Calculated properties

| crystal | space group | system | functional | remark | result |
|---|---|---|---|---|---|
| gallium monophosphide | F4̄3m, #216 | In dopant on the Ga sublattice at the P-core Lomer dislocation (pure edge), Burgers vector 1/2⟨110⟩, line along ⟨110⟩, glide plane (001), core structure: 5/7 ring, one defect per 15.4 Å of line | r²SCAN | the crystal between the cell's cores is strongly sheared | distance from In to its nearest atom (in the bulk, charge 0) 2.50 Å; Löwdin charge of In (in the bulk, charge 0) 0.32 e; relaxation volume (in the bulk, charge 0) 10.0 Å³ |
| carborundum | F4̄3m, #216 | In_Si at the Si core of the Lomer edge dislocation, Burgers vector 1/2⟨110⟩, line along ⟨110⟩, glide plane (001), core structure: 5/7 ring, one defect per 12.3 Å of line | r²SCAN | the crystal between the cell's cores is strongly sheared | distance from In to its nearest atom (in the bulk, charge -1) 2.12 Å; Löwdin charge of In (in the bulk, charge -1) 0.66 e |
| indium interstitial in amorphous CaMgSi₂O₆ | - | charge state q = +1, lowest-energy site per supercell, averaged over supercells | r²SCAN | this method missed its lab check; a learned potential made the glass | distance from In to its nearest atom 2.34 Å |